Compound & Symmetry & Theory & Shear elastic modulus [GPa] & Elastic modulus (E) [GPa] & Transverse contraction ratio & Crystallographic density D$_x$ [g/cm³] & K [GPa] & Ranganathan–Ostoja-Starzewski anisotropy index \\
\hline
BiSc$_4$Te$_3$ & I4/mmm, No. 139 & r2SCAN+rVV10 & 35.8 & 91.6 & 0.28 & 6.27 & 69.1 & 2.2 \\